First-principles data

hexagonal BaZnSi (barium zinc silicide) in #187 | r²SCAN | total solar absorptance of an opaque surface: 56 % | daylight transmission at 10 nm thickness: 45 % | hyperbolic spectral bandwidth Δ(ħω): 0.00 eV | mean imaginary part of the interband dielectric function from 800 to 2500 nm: 14